Computed values

Calculations on chloromagnesite (MgCl₂) (+2.4% equibiaxial strain in (0001)) with PBE+D3(BJ) yield an energy relative to the unstrained cell of 6.381 meV/atom and a mean in-plane stress, positive in tension of 1.892 GPa.

Calculations on orthorhombic ordered Sn₀.₅Si₀.₅O₂ [Cmmm] (+6.75% [100]/[010] shear strain) with DFT (PBEsol) yield an energy relative to the unstrained cell of 8.829 meV/atom and a shear stress of 4.301 GPa.

With PBE+D3(BJ), we obtain for trigonal Sn₆CuAg₅ [P3̄m1] (under biaxial strain of -1.5% in the (0001) plane, other dimensions fixed) (remark: doubtful) an energy relative to the unstrained cell of 5.792 meV/atom.

Calculations on orthorhombic AgW₆ [Fmmm] (+0.8% equibiaxial strain in (100)) with PET-OMAD-S (machine-learned potential) yield an energy relative to the unstrained cell of 2.189 meV/atom and a mean in-plane stress, positive in tension of 2.712 GPa.

Calculations on rhombohedral GaBP₂ [R3m] (under biaxial strain of +2% in the (0001) plane, other dimensions fixed) with PET-OMAD-S (machine-learned potential) yield an energy relative to the unstrained cell of 9.520 meV/atom and a mean in-plane stress, positive in tension of 4.665 GPa.

With MEAM (force field), we obtain for MnCoNi6 [P4/mmm] (-1.6% biaxial strain in the (001) plane) an energy relative to the unstrained cell of 4.366 meV/atom and a mean in-plane stress, positive in tension of -4.011 GPa.

With PET-MAD-S 1.6 (machine-learned potential), we obtain for orthorhombic ZnCdSeTe [Pmm2] (under biaxial strain of +2% in the (001) plane, other dimensions fixed) an energy relative to the unstrained cell of 6.775 meV/atom and a mean in-plane stress, positive in tension of 1.826 GPa.

With r²SCAN+D3(BJ), we obtain for cristobalite-type BPO₄ [I4̄] (+1.5% equibiaxial strain in (001)) an energy relative to the unstrained cell of 0.494 meV/atom and a mean in-plane stress, positive in tension of 1.344 GPa.

Calculations on tetragonal SnTiBa₂O₆ [P4/mmm] (under biaxial strain of +2% in the (100) plane, other dimensions fixed) with PET-OMat-S+D3(BJ) (machine-learned potential) yield an energy relative to the unstrained cell of 11.97 meV/atom and a mean in-plane stress, positive in tension of 6.690 GPa.

Calculations on Sn4GeSi3 [Pmm2] (+2.4% biaxial strain in the (010) plane, other dimensions held) with rSCAN yield an energy relative to the unstrained cell of 13.87 meV/atom and a mean in-plane stress, positive in tension of 3.180 GPa.

With PET-OMAD-S (machine-learned potential), we obtain for hexagonal Si₃Sb₄ [P6₃/m] (uniaxially strained by +3% along [11̄00]) an energy relative to the unstrained cell of 2.019 meV/atom and a uniaxial stress, positive in tension of 0.768 GPa.

Calculations on TiGe2O6 [C2] (-3% biaxial strain in the (010) plane, other dimensions held) with DFT (PBE) yield an energy relative to the unstrained cell of 6.977 meV/atom and a mean in-plane stress, positive in tension of -2.058 GPa.

With PET-OMat-S (machine-learned potential), we obtain for tetragonal VTi₂HfO₈ [P4̄m2] (+3.6% equibiaxial strain in (001)) an energy relative to the unstrained cell of 21.65 meV/atom and a mean in-plane stress, positive in tension of 7.110 GPa.

Calculations on CuPt-ordered In₀.₅Ga₀.₅Sb (uniaxially strained by +2.4% along [0001]) with DFT (PBE) yield an energy relative to the unstrained cell of 4.171 meV/atom and a uniaxial stress, positive in tension of 1.714 GPa.

Calculations on monoclinic FePd₂AgO₄ [C2/m] (under biaxial strain of -3% in the (001) plane, other dimensions fixed) with CHGNet 0.3.0 (machine-learned potential) yield an energy relative to the unstrained cell of 21.02 meV/atom and a mean in-plane stress, positive in tension of -8.435 GPa.

With DFT (PBEsol), we obtain for monoclinic GaYInScN₄ [P2/m] (uniaxially strained by -0.8% along [100]) an energy relative to the unstrained cell of 0.768 meV/atom and a uniaxial stress, positive in tension of -2.333 GPa.

With Stillinger-Weber (force field), we obtain for Cd2HgS3 [P3m1] (+1% biaxial strain in the (0001) plane) an energy relative to the unstrained cell of 1.962 meV/atom and a mean in-plane stress, positive in tension of 1.255 GPa.

With PBE+D3(BJ), we obtain for MoSeTe [P63mc] (+1% biaxial strain in the (0001) plane, other dimensions held) an energy relative to the unstrained cell of 2.375 meV/atom and a mean in-plane stress, positive in tension of 1.853 GPa.

With DFT (PBEsol), we obtain for rutile SnO₂ (uniaxially strained by -3% along [001]) an energy relative to the unstrained cell of 11.12 meV/atom and a uniaxial stress, positive in tension of -9.701 GPa.

With GFN1-xTB (tight binding), we obtain for hcp Ir [P63/mmc] (-1.5% biaxial strain in the (11-20) plane) an energy relative to the unstrained cell of 7.990 meV/atom and a mean in-plane stress, positive in tension of -6.068 GPa.

Calculations on rhombohedral TiBaO₃ [R3m] (-1.6% equibiaxial strain in (101̄0)) with rigid-ion Morse (force field) (remark: doubtful) yield an energy relative to the unstrained cell of 6.991 meV/atom and a mean in-plane stress, positive in tension of -5.587 GPa.

Calculations on monoclinic ZrMgO₃ [Cm] (-2.4% equibiaxial strain in (001)) with DFT (PBE) yield an energy relative to the unstrained cell of 12.66 meV/atom and a mean in-plane stress, positive in tension of -6.755 GPa.

Calculations on rhombohedral ordered Sc₀.₅In₀.₅N [R3̄m] (uniaxially strained by -0.8% along [0001]) with PET-MAD-S 1.6 (machine-learned potential) yield an energy relative to the unstrained cell of 0.731 meV/atom and a uniaxial stress, positive in tension of -2.575 GPa.

With CHGNet 0.3.0 (machine-learned potential), we obtain for HfTi3AlN3 [P-3m1] (+1% uniaxial strain along [0001]) an energy relative to the unstrained cell of 0.431 meV/atom and a uniaxial stress, positive in tension of 1.184 GPa.

Calculations on tetragonal ordered Ga₀.₅Al₀.₅P [P4̄m2] (under biaxial strain of +2% in the (001) plane, other dimensions fixed) with r2SCAN meta-GGA yield an energy relative to the unstrained cell of 9.644 meV/atom and a mean in-plane stress, positive in tension of 3.749 GPa.

Calculations on tetragonal ordered ZnSe₀.₄Te₀.₆ [I4̄m2] (uniaxially strained by +1.5% along [001]) with PET-OMat-S+D3(BJ) (machine-learned potential) yield an energy relative to the unstrained cell of 0.710 meV/atom and a uniaxial stress, positive in tension of 0.592 GPa.

With DFT-LDA, we obtain for CsBiO3 [Pm-3m] (-2.4% uniaxial strain along [001]) an energy relative to the unstrained cell of 6.422 meV/atom and a uniaxial stress, positive in tension of -5.308 GPa.

With PET-OMat-S (machine-learned potential), we obtain for PdNi6 [Immm] (+1.6% biaxial strain in the (010) plane, other dimensions held) an energy relative to the unstrained cell of 7.308 meV/atom and a mean in-plane stress, positive in tension of 6.110 GPa.

With PET-OMat-S (machine-learned potential), we obtain for orthorhombic Ni₃CoSi₈ [Pmmm] (+1.5% equibiaxial strain in (001)) an energy relative to the unstrained cell of 3.730 meV/atom and a mean in-plane stress, positive in tension of 3.028 GPa.

Calculations on kesterite-type SnZnCu₂Se₄ (uniaxially strained by -0.75% along [001]) with DFT (PBEsol) yield an energy relative to the unstrained cell of 0.155 meV/atom and a uniaxial stress, positive in tension of -0.286 GPa.

Calculations on trigonal Y₂LuLaO₆ [P3m1] (-0.75% equibiaxial strain in (0001)) with rev-vdW-DF2 (remark: doubtful: it includes the strain energy of another functional's geometry) yield an energy relative to the unstrained cell of 0.669 meV/atom.

With PET-OMAD-S (machine-learned potential), we obtain for monoclinic GaInS₃ [C2/m] (+1% equibiaxial strain in (001)) an energy relative to the unstrained cell of 1.685 meV/atom and a mean in-plane stress, positive in tension of 1.228 GPa.